Calculated properties

Crystal	Symmetry	Functional	Result	experimental value
La10RuAl3	P63/mmc	r²SCAN	mean Bader basin volume V_Bader of La 31.1 Å^3; mean Bader basin volume V_Bader of Ru 29.4 Å^3; mean Bader basin volume V_Bader of Al 33.6 Å^3	-
Sr2Cu2NpSe5	C2/m, monoclinic	r2SCAN+rVV10	enthalpy of formation -1.52 eV per atom	-
CaPdAu2Ga4	R-3m, rhombohedral	r²SCAN	resistivity–mean free path product along the worst axis 48.3 ×10⁻¹⁶ Ω m²	-
FePt3	I4/mmm, tetragonal	r²SCAN	magnetization 0.85 T; DOS spin polarization at EF -25 %	FePt3 (disordered, Fm-3m): saturation moment per atom 1 μB (disordered by plastic deformation, 24.9 at.% Fe)